Calculated properties

- Cs2RbGaF6 (No. 225), neutral rubidium antisite on the cesium site, 40-site supercell: DSH computed widest gap near the Fermi level 12.22 eV, computed gap between filled and empty levels 12.22 eV